DFT results

Calculations on InCu7O4 (C2/m) with PBE+D3(BJ) yield a hole effective mass (harmonic mean over directions) of 1.411 m0. With LAK, we obtain for pyrochlore Y2Ge2O7 a hole effective mass (harmonic mean over directions) of 1.625 m0. With DFT-PBE, we obtain for WMo3Se8 (#25) a hole effective mass (harmonic mean over directions) of 0.857 m0. With GLLB-SC, we obtain for Mo4SSe7 (#156) (-1.5% equibiaxial strain in (0001)) a hole effective mass (harmonic mean over directions) of 1.322 m0. Calculations on Ba3SnTi2O9 (#123) (P = 8 GPa) with DFT-PBE (remark: doubtful) yield a hole effective mass (harmonic mean over directions) of 1.666 m0. Calculations on Pb2ZrTiO6 (P4mm) (-1% biaxial strain in the (001) plane) with AM05 yield a hole effective mass (harmonic mean over directions) of 0.506 m0. Calculations on tetragonal BiOBr (P4/nmm) (+1.5% uniaxial strain along [100], other dimensions held) with optB88-vdW (remark: doubtful) yield a hole effective mass (harmonic mean over directions) of 1.323 m0. With PBE+D3(BJ), we obtain for MgB2F8 (#164) (remark: doubtful) a hole effective mass (harmonic mean over directions) of 7.180 m0. Calculations on In4AlGaSe3S3 (Cm) (+1% biaxial strain in the (001) plane) with PBE+D3(BJ) yield a hole effective mass (harmonic mean over directions) of 0.385 m0, an E_strain of 0.963 meV atom⁻¹ and a mean in-plane stress (negative in compression) of 0.651 GPa. With DFT (LDA), we obtain for SnPSe3 (P21/c) (-3% uniaxial strain along [100], other dimensions held) a hole effective mass (harmonic mean over directions) of 0.489 m0, an E_strain of 3.664 meV atom⁻¹ and a stress along the uniaxial loading direction (positive for tension) of -1.617 GPa. With revPBE, we obtain for Cs2ZrF6 (#164) (remark: doubtful) a hole effective mass (harmonic mean over directions) of 2.703 m0. Calculations on CsSrCl3 (#63) (-0.75% equibiaxial strain in (100)) with DFT-PBEsol yield a hole effective mass (harmonic mean over directions) of 1.509 m0, an E_strain of 0.984 meV atom⁻¹ and a mean in-plane stress (negative in compression) of -0.342 GPa. Calculations on InGaN2 (#8) (uniaxially strained by -4.5% along [001]) with DFT-PBEsol yield a hole effective mass (harmonic mean over directions) of 0.180 m0, an E_strain of 17.24 meV atom⁻¹ and a stress along the uniaxial loading direction (positive for tension) of -8.796 GPa. With DFT-PBEsol, we obtain for In2GaYN4 (#82) a hole effective mass (harmonic mean over directions) of 2.551 m0. With r²SCAN+rVV10, we obtain for In4Se3S (#156) a hole effective mass (harmonic mean over directions) of 0.216 m0. Calculations on Cd3Zn3STe5 (#8) (-1.5% equibiaxial strain in (001)) with DFT (LDA) yield a hole effective mass (harmonic mean over directions) of 0.191 m0, an E_strain of 3.840 meV atom⁻¹ and a mean in-plane stress (negative in compression) of -1.450 GPa. With RPBE, we obtain for 2H-CuGaO2 (+2% equibiaxial strain in (0001)) (remark: doubtful) a hole effective mass (harmonic mean over directions) of 3.362 m0. Calculations on Cu2Se (#224) (P = 1.5 GPa) with PBEsol+D3 (remark: doubtful) yield a hole effective mass (harmonic mean over directions) of 0.607 m0. As measured, Cu2Se (phase not stated) at ambient pressure has a hole mass of 0.5 m_e (300 K). With rev-vdW-DF2, we obtain for SnPbSeTe (#31) (P = 3 GPa) a hole effective mass (harmonic mean over directions) of 0.231 m0. Calculations on AlBN2 (Pmm2) (at 6 GPa) with rVV10 yield a hole effective mass (harmonic mean over directions) of 1.242 m0. With DFT-PBEsol, we obtain for Na2H6SeSO10 (#1) (remark: doubtful) a hole effective mass (harmonic mean over directions) of 7.819 m0. With DFT-PBEsol, we obtain for ZrSiC2 (P63mc) (-1% biaxial strain in the (10-10) plane) (remark: doubtful: the k-points may have missed a band edge, or a crossing of bands) a hole effective mass (harmonic mean over directions) of 0.235 m0. With PBE+D3(BJ), we obtain for LiInCl4 (R-3m) a hole effective mass (harmonic mean over directions) of 1.113 m0. With PBE+D3, we obtain for PbFCl-type BaFI (remark: doubtful) a hole effective mass (harmonic mean over directions) of 0.923 m0. Calculations on YSc2In2N5 (Immm) (+1.6% biaxial strain in the (001) plane) with DFT (r2SCAN) (remark: doubtful) yield a hole effective mass (harmonic mean over directions) of 0.406 m0. With DFT-PBE, we obtain for W4SeS7 (#8) (-0.8% equibiaxial strain in (100)) a hole effective mass (harmonic mean over directions) of 0.679 m0. With DFT-PBE, we obtain for Mg3ScGaO6 (R3m) a hole effective mass (harmonic mean over directions) of 1.248 m0. Calculations on Sc5AlN6 (#155) with DFT (r2SCAN) yield a hole effective mass (harmonic mean over directions) of 0.392 m0. With PBE+D4, we obtain for InAlSb2 (#115) (uniaxially strained by +1.6% along [001]) a hole effective mass (harmonic mean over directions) of 0.079 m0, an E_strain of 1.108 meV atom⁻¹ and a stress along the uniaxial loading direction (positive for tension) of 0.712 GPa. With DFT (r2SCAN), we obtain for chalcopyrite LiInS2 (#122) a hole effective mass (harmonic mean over directions) of 0.620 m0. With DFT-PBEsol, we obtain for HfSiC2 (#186) a hole effective mass (harmonic mean over directions) of 0.381 m0. Calculations on beta-LiAlH4 with DFT-PBE (remark: doubtful) yield a hole effective mass (harmonic mean over directions) of 1.069 m0.